{"compound": "orthorhombic Pb2FeNbO6", "space_group": "Pmm2", "system": "keeping the Ba2FeNbO6 lattice", "experimental value": "unstrained PbFe0.5Nb0.5O3 (alloy, rhombohedral perovskite, R3): ordered moment = 2.55 μB (polycrystal, for Fe, 4.2 K, neutron diffraction)", "method": "WC", "density of electronic states g(E) within roughly 0.2 eV on either side of the Fermi level [states/eV per atom]": 0.205, "spin polarization around the Fermi energy [%]": -57.31, "maximum site-projected spin moment [μ_B]": 3.522}
{"compound": "tetragonal CaBi2Pb", "space_group": "P4/mmm", "system": "+0.5% axial strain in the [100] direction", "method": "TPSS", "density of electronic states g(E) within roughly 0.2 eV on either side of the Fermi level [states/eV per atom]": 0.583, "mean magnitude of the group velocity on the Fermi surface [10⁵ m/s]": 6.901, "energy relative to the unstrained structure [meV/atom]": 0.010, "uniaxial stress (tension positive) [GPa]": 0.084}
{"compound": "tetragonal VMoZn6", "space_group": "P4/mmm", "system": "+1.6% (100) biaxial strain", "method": "PBE", "density of electronic states g(E) within roughly 0.2 eV on either side of the Fermi level [states/eV per atom]": 0.319}
{"compound": "orthorhombic Mg2Cu3O5", "space_group": "Imm2", "method": "optB88-vdW", "density of electronic states g(E) within roughly 0.2 eV on either side of the Fermi level [states/eV per atom]": 0.818}
{"compound": "MoZrTaSe6", "system": "two-dimensional (2D) nanosheet", "method": "LDA (VWN)", "density of electronic states g(E) within roughly 0.2 eV on either side of the Fermi level [states/eV per atom]": 0.607, "maximum site-projected spin moment [μ_B]": 0.000}
{"compound": "monoclinic ordered Hf0.25Zr0.5Ti0.25N", "space_group": "P2/m", "system": "+1.2% (001) biaxial strain", "method": "PBEsol", "density of electronic states g(E) within roughly 0.2 eV on either side of the Fermi level [states/eV per atom]": 0.378, "energy relative to the unstrained structure [meV/atom]": 4.305, "mean in-plane stress (negative in compression) [GPa]": 5.309}
{"compound": "AuBiSe2", "space_group": "P3m1", "method": "PBE+D3(BJ)", "density of electronic states g(E) within roughly 0.2 eV on either side of the Fermi level [states/eV per atom]": 0.257, "mean magnitude of the group velocity on the Fermi surface [10⁵ m/s]": 4.385}
{"compound": "trigonal WTaSe2Te2", "space_group": "P3m1", "method": "optB88-vdW", "density of electronic states g(E) within roughly 0.2 eV on either side of the Fermi level [states/eV per atom]": 0.524}
{"compound": "L10 FeNi", "space_group": "P4/mmm", "experimental value": "Fe0.5Ni0.5 (alloy, Fm-3m): ordered moment = 2.6 μB (for Fe, neutron diffraction and magnetometry)", "method": "PBE", "density of electronic states g(E) within roughly 0.2 eV on either side of the Fermi level [states/eV per atom]": 0.618, "spin polarization around the Fermi energy [%]": -29.77, "maximum site-projected spin moment [μ_B]": 2.531}
{"compound": "tetragonal PbCuPF", "space_group": "P4/mmm", "system": "keeping the SnCuPF lattice", "method": "SCAN", "density of electronic states g(E) within roughly 0.2 eV on either side of the Fermi level [states/eV per atom]": 0.152, "mean magnitude of the group velocity on the Fermi surface [10⁵ m/s]": 12.59}
{"compound": "Ta2Nb2C2TeS", "space_group": "Pmm2", "method": "RPBE", "density of electronic states g(E) within roughly 0.2 eV on either side of the Fermi level [states/eV per atom]": 0.462}
{"compound": "trigonal TaVS2Se2", "space_group": "P3m1", "method": "PBEsol", "density of electronic states g(E) within roughly 0.2 eV on either side of the Fermi level [states/eV per atom]": 0.640, "spin polarization around the Fermi energy [%]": -18.19, "maximum site-projected spin moment [μ_B]": 0.671}